Computed values

a Si dangling bond (backed by one Ge, one O and one Si) near the interface of HfO2/SiO2 on Si0.5Ge0.5(001) strained to Si, 0.7 Å into the Si0.5Ge0.5 from interface 1, the upper (001) face of Si0.5Ge0.5 against SiO2, total charge 0, reaction: Si• + H2 → Si-H + H; r2SCAN+rVV10 (remark: one path at one site in one model; the same calculation in HSE06 missed its lab check); reaction energy from isolated reactants to isolated products: 1.09 eV
heavily doped CdTe (F-43m) with 3.12% substitution of Te by N ([N] = 4.5×10²⁰ cm⁻³), periodic array of neutral dopants, at the undoped r2SCAN+rVV10 lattice, no spin-orbit coupling; DFT (r2SCAN) (remark: the same calculation in HSE06 missed its lab check); ΔE_BM (pristine host, rigid-band model, equal hole density): 0.247 eV; optical effective mass of the undoped host at the same hole concentration in the rigid-band approximation: 0.614 m₀; unscreened intraband plasma energy ħω_p of the dopant-free host with the Fermi level rigidly shifted to the same hole density: 1.01 eV
cubic indium phosphide in F4̄3m, interstitial lithium at the 90° Shockley partial with an phosphorus core, Burgers vector 1/6⟨112⟩, line along ⟨110⟩, glide plane (111), core structure: glide set, with the double-period reconstruction, one defect per 16.7 Å of line; DFT (r2SCAN) (remark: not checked against measurements; includes the potential of a charged line, which depends on the cell); +1/-1 charge-state transition energy at the dislocation core, referenced to the bulk valence band edge: 0.73 eV
reaction Mo(CH2CHCH2)Cp(CO)2* → Mo(CH2CHCH2)(CO)2* + (Cp)* on Mo(321) precovered with 10.8 NH per nm², 1.67 nm² cell; r2SCAN+rVV10//rev-vdW-DF2 (remark: the same calculation in rev-vdW-DF2 missed its lab check on clean surfaces' barriers; the path may rise further; only an estimate, as no saddle converged); apparent activation energy relative to the gas-phase reactant: 1.09 eV
C-type yttrium oxide, F-Hf pair (F_O–Hf_Y), charge -1, spin 1/2, on the Y site with 6 O at a mean 2.28 Å, about C1 symmetry, nucleus: Y with 6 O at 2.23 to 2.36 Å, 3.76 Å from the atom with the most spin; hybrid DFT (HSE06) (remark: hardly checked against measurements for such a metal; the orbital term is left out, and may be large; the isotropic part lacks core polarization); ⁸⁹Y HFC principal value (smallest in magnitude): -14.8 MHz; ⁸⁹Y HFC principal value (middle in magnitude): -15.7 MHz; ⁸⁹Y hyperfine A-tensor eigenvalue of largest magnitude: -22.7 MHz
monoclinic zirconia, Se substituting for O (Se_O), on the O site with 3 Zr neighbours at a mean 2.09 Å, net spin 0 μB at charge +2 and 1 μB at charge +1, in a metastable form at charge +2; DD-r2SCAN + one-dimensional multiphonon theory with HSE06 coupling (remark: it has rearranged away from the named sites; one charge is never the lowest (negative U); the host also self-traps holes; depends on where the coupling is taken; such values missed their lab check badly, and real capture can be far faster); direct non-radiative multiphonon capture cross-section for holes at 300 K, defect initially in charge state +1: 2.7e-19 cm²
AlH(CH₃)₂ + H₂ → AlH₂(CH₃) + CH₄ (gas-phase protonolysis); r2SCAN-D4//ωB97X-D3(BJ) (remark: the same calculation in ωB97M-V missed its lab check on activation energies); activation enthalpy at 298 K relative to the separated reactants on the singlet surface: 89.3 kJ mol⁻¹
2H-molybdenum ditelluride, interstitial O atom (Oᵢ), in the growth that favours it most, with chemical potentials relative to the elements of -2.78 eV for O; r2SCAN+rVV10 with HSE06 band edges (remark: a lower state may be missing; not checked against measurements); formation energy at the VBM for charge state +2: 2.51 eV; formation energy at the VBM for charge state 0: 2.07 eV; formation energy at the VBM for charge state -1: 3.26 eV; midgap formation energy: 2.07 eV
monoclinic HfO2 in P21/c, Al on Hf's site next to Ta on Hf's site, charge +1, spin 1/2, about C1 symmetry, nucleus: O with 3 Hf at 2.03 to 2.16 Å, 2.94 Å from the atom with the most spin; hybrid DFT (HSE06) (remark: a lower, rearranged state exists); spin-up minus spin-down p occupation in the atom's PAW sphere: 0.020 electrons
Mg-segregated Cu(111)/wz-AlN(0001) coincidence interface, Al-terminated, one solute atom per 0.72 nm², matched at 13:9 surface cells, rotated by 13.9°, AlN strained by -2.2% and -2.2%; DFT (r2SCAN) (remark: this method missed its lab check; an idealized interface, with no sites tried inside the AlN; the conductor would break within itself first; includes a transfer of charge that parted faces wouldn't have); free-surface minus interface segregation energy per solute atom (Rice-Wang, negative = embrittling), with the solute on the AlN fracture surface: 0.21 eV; W_sep(segregated) − W_sep(clean) per unit area, solute on the AlN fracture surface: 0.05 J/m2
reactant complex of the gas-phase ligand exchange ScCl3 + Si(CH3)3(N(CH3)2) → Sc(N(CH3)2)Cl2 + SiCl(CH3)3, singlet; ωB97X-D3(BJ); entropy difference ΔS vs. free reactants (298 K, 1 bar): -191.4 J/(mol K); q_Hirshfeld (first reactant fragment): -0.36 e
the reaction Al(Me-amd)(CH3)2* → Al(Me-amd)(CH3)* + CH3* on Al-terminated NiAl(100), Me-amd: N,N'-dimethylacetamidinate; harmonic transition-state theory on rev-vdW-DF2 (remark: this method missed its lab check on barriers; close to its periodic image, so may depend on the cell's size); log10(k_f/s⁻¹) at 200 °C: 8.1; log10(k_f/s⁻¹) at 300 °C: 9.0; log10(k_f/s⁻¹) at 400 °C: 9.7; log₁₀(k_−1/s⁻¹), reverse step, per site with θ = 1 for each reacting adsorbate, T = 300 °C: 3.2; log₁₀ of the surface reaction probability per collision from the gas phase at 300 °C: 0.0
MoSe₂, 5 layers, AbA CaC AbA BcB CaC stacking, sites lettered from the bottom, anions in capitals; DFT-LDA (remark: not checked against measurements); electrostatic potential offset of layer 2 relative to layer 1 (averaged over each layer's atoms, layers labelled from the bottom): 78.3 mV; electrostatic potential offset of layer 3 relative to layer 2 (averaged over each layer's atoms, layers labelled from the bottom): -65.6 mV; electrostatic potential offset of layer 4 relative to layer 3 (averaged over each layer's atoms, layers labelled from the bottom): -68.3 mV; electrostatic potential offset of layer 5 relative to layer 4 (averaged over each layer's atoms, layers labelled from the bottom): -81.3 mV
2H-aluminum nitride, Y-Y pair (Y_Al–Y_Al), charge -1, spin 1/2, about Cs symmetry, nucleus: Al with 4 N at 1.79 to 1.92 Å, 3.28 Å from the atom with the most spin; r2SCAN on HSE06 geometries; atomic spin population (Voronoi partitioning): 0.004 electrons
conversion of adsorbed H₂O and adsorbed chlorine into adsorbed HCl and adsorbed OH on Si/Ti-terminated Ti₅Si₃(0001); r2SCAN+rVV10//rev-vdW-DF2 (remark: not checked against measurements; run without spin, with rev-vdW-DF2's change with spin added; the program warned about an electronic state); ΔE of reaction with adsorbates at infinite separation: 0.96 eV
β-silicon nitride in P6₃/m, Ir substituting for Si (Ir_Si), charge 0, spin 1/2, about Cs symmetry, nucleus: Ir with 5 N at 1.86 to 2.49 Å, part of the defect and with the most spin; PBEsol on HSE06 geometries (remark: transition-metal guests' couplings missed their lab check; the orbital term is left out, and may be large; the isotropic part lacks core polarization); anisotropic ¹⁹³Ir hyperfine constant b (A∥ = a + 2b): 18.8 MHz